First-principles data

When cubic gallium antimonide [#216] (fully relaxed (110)[11̄0] shear deformation) is calculated with r2SCAN, the distance between the Ga-Sb neighbours that the load stretches most (at 17.5% shear strain) is 2.673 Å, the distance between the Ga-Sb neighbours that the load stretches most (at 21% shear strain) is 2.680 Å, the distance between the Ga-Sb neighbours that the load stretches most (at 24.5% shear strain) is 2.684 Å, the distance between the Ga-Sb neighbours that the load stretches most (at 28% shear strain) is 2.690 Å, the distance between the Ga-Sb neighbours that the load stretches most (at 31.5% shear strain) is 2.696 Å and the distance between the Ga-Sb neighbours that the load stretches most (at 35% shear strain) is 2.702 Å.